Crystal; System; Functional; Remark; Result
an O vacancy in amorphous In-Zn oxide (In:Zn = 1:2); -; DD-PBE0 + transition-state theory with r²SCAN prefactors; "a learned potential made the glass; not checked against measurements"; σ(E_a) of the defect diffusivity across samples, q = +2, T = 100–400 °C 0.15 eV
Zn_Hf point defect close to the interface of amorphous HfO2 on amorphous InGaZn4O7; 2.5 Å from interface 1 in a-HfO2, coordinated by 7 O; HSE06; one site in one model; "spin-only total magnetic moment of the supercell, charge state +1 1 μB; shortest bond length of the Zn atom, to O, charge state +1 1.950 Å; IAO charge of the Zn atom, charge state +1 1.53 e; largest Hirshfeld-projected spin on any one atom, an O atom, charge state +1 0.72 μB"
amorphous Ga-Zn oxide (Ga:Zn = 5:1); "O atom (bonded to 3 Ga; 3.02 Å from the defect) at an O vacancy holding two H (charge +2; as one H on metal and a hydroxyl; the missing O was bonded to 3 Ga; nearest metals Ga at 1.8 Å, Ga at 1.8 Å, Ga at 2.5 Å, Ga at 3.3 Å and Ga at 3.4 Å)"; HSE06 on r²SCAN geometries; "such values missed their lab check; a learned potential made the glass"; ¹⁷O quadrupolar coupling constant C_Q 3.08 MHz
HF* dissociation step to F* + H* on IrAl(110), Al/Ir termination, 11.7 F per nm² precoverage; periodic surface cell of 1.02 square nanometres; rev-vdW-DF2; "this method missed its lab check on clean surfaces' barriers; the layer has a lower arrangement that the search missed; the surface itself rearranges; counts from the reactant's rearranged layer; the top may be too high, as its layer is in a higher form than the reactant's; may include a further rebuilding of the surface"; difference in gas-referenced transition-state energy between the covered and clean surfaces (covered − clean) 0.25 eV